Calculated properties

With optB88-vdW//r2SCAN+rVV10, we obtain for the reaction Si3H8 → SiH2(SiH3)* + SiH3* on bare Si(100) slab with buckled Si–Si dimers in p(2×2) periodicity (supercell area of 1.18 nm²) (remark: r2SCAN+rVV10 missed its lab check on barriers; a higher saddle may lie on the way; a lower path may exist; an unconfirmed saddle) an activation barrier (from the adsorbed state) of 0.75 eV and a transition-state energy (relative to the separated reactants) of -0.14 eV.
With rev-vdW-DF2//r2SCAN+rVV10, we obtain for the reaction C5H14NSi* + H2O → SiMe3(NMe2) + OH* at a full inhibitor layer of (dimethylamino)trimethylsilane (bound by SiMe3(NMe2) → SiC5H14N* + ½ H2; 2.0 per nm²) on Mo(110) (clean surface) (supercell area of 1.54 nm²) (remark: r2SCAN+rVV10 missed its lab check on layers' densities and losses; includes a rearrangement of the surface) an activation barrier (from the adsorbed state) of 0.52 eV.